Calculated properties

## Ba3Fe2Ta6O21 (101) surface (space group C2/c)
r²SCAN+U results
surface formation energy: 1.0 J m⁻²

## Al2GeTe2 (space group P-3m1)
DFT-HSE06 results
calculated energy band gap: 1.3 eV

## Sc3Ti4WN8 (space group C2/m)
DFT-r2SCAN results
modulus of elasticity in shear: 185 GPa
elastic modulus (E): 454 GPa

## dicalcium silicate (space group Pna2_1)
DFT-r2SCAN results
ρ: 3.17 g/cm^3
energy relative to competing phases: 21 meV/atom
atomization energy per atom: 6.19 eV/atom
measured: density = 3.158 g/cm³ (α'L, high-temperature polymorph)

## Ca7Ag16CdTe16 (space group P2/m)
r²SCAN, without spin-orbit coupling, over all directions results
me*: 0.42 m_e

## AgAlI4 (space group Pnma)
DFT-HSE06 results
calculated minimum direct band gap: 3.77 eV

## Li2ZnSiTe4 (space group I-4)
DFT-HSE06 results
calculated minimum direct band gap: 2.66 eV
calculated band gap in the presence of spin-orbit coupling: 2.22 eV
ρ: 4.37 g/cm^3
energy relative to competing phases: -8 meV/atom

## Ti2FeAl3 (space group P63/mmc)
DFT-r2SCAN results
incompressibility: 126 GPa

## RbTcO3 (space group Pm-3m)
r²SCAN+rVV10 results
E_form: -1.8 eV/atom

## NaBaZrSbO6 (space group P4/nmm)
DFT-HSE06 results
calculated energy band gap: 5.2 eV

## ordered Sr1.25Ca0.75Nb2SiO7 (space group P1)
DFT-r2SCAN results
calculated minimum direct band gap: 1.62 eV

## CaC2-III (space group C2/m)
DD-RSH-CAM results
calculated lowest direct band-to-band transition energy minus band gap in DD-RSH-CAM: 0.83 eV